First-principles data

N on O's site next to interstitial H in monoclinic HfO2 in P21/c (on the O site with 3 Hf neighbours at a mean 2.08 Å, net spin 1 μB at charge +3 and 0 μB at charge +2, in a metastable form at charge +2) was studied in HSE06 (remark: one charge is never the lowest (negative U); it has rearranged away from the named sites; the pair isn't bound at some charges; the host also self-traps holes; such barriers missed their lab check, and real ones can be far lower), where its E_b (Marcus), hole capture, q = +2 equals 0.03 eV.